DFT results

Ti$_5$O$_8$ (P1, No. 1) was studied in r2SCAN meta-GGA (remark: the magnetic order is undecided), where its magnetic moment per atom equals 0.01 μB/atom. Within r2SCAN meta-GGA, Co$_8$Pd (I4/mmm, No. 139) is found to have a magnetic moment per atom of 1.70 μB/atom. Within r2SCAN meta-GGA, Sn (Fm-3m) is found to have a magnetic moment per atom of 0.00 μB/atom. Within r2SCAN+rVV10, Bi$_3$TeS$_6$ (P2$_1$/m, No. 11) is found to have a magnetic moment per atom of 0.00 μB/atom. ZrCrSi (Pnma, No. 62) was studied in r2SCAN meta-GGA, where its magnetic moment per atom equals 0.00 μB/atom. Ca2Pt2Ge (C2/c) was studied in DFT-LDA, where its magnetic moment per atom equals 0.00 μB/atom. Within r2SCAN meta-GGA, NdCoAl$_4$ (Pmma, No. 51) (remark: 4f moments left out) is found to have a magnetic moment per atom of 0.00 μB/atom. Dy$_5$S$_4$ (R$\bar{3}$m, No. 166) was studied in r2SCAN meta-GGA (remark: 4f moments left out; the magnetic order is undecided), where its magnetic moment per atom equals 0.00 μB/atom. Within r2SCAN meta-GGA, BiAl2S4 (P4/nnc) is found to have a magnetic moment per atom of 0.00 μB/atom. Within r2SCAN meta-GGA, Sr24Nb15VO64 (R3m) is found to have a magnetic moment per atom of 0.00 μB/atom. Within r2SCAN+rVV10, Ti$_7$MoS$_{24}$ (Cm, No. 8) is found to have a magnetic moment per atom of 0.00 μB/atom. Within HSEsol, Be15GaSn16P32 (P-4) is found to have a magnetic moment per atom of 0.00 μB/atom. niobium monoarsenide (NbAs) (Fm$\bar{3}$m, No. 225) was studied in r2SCAN meta-GGA, where its magnetic moment per atom equals 0.00 μB/atom. Within r2SCAN meta-GGA, Ca$_5$(BO$_3$)$_3$F (Cm, No. 8) is found to have a magnetic moment per atom of 0.00 μB/atom. Within r2SCAN meta-GGA, Te (P3121) is found to have a magnetic moment per atom of 0.00 μB/atom. hexagonal dilithium peroxide was studied in HSE06 hybrid DFT, where its magnetic moment per atom equals 0.00 μB/atom.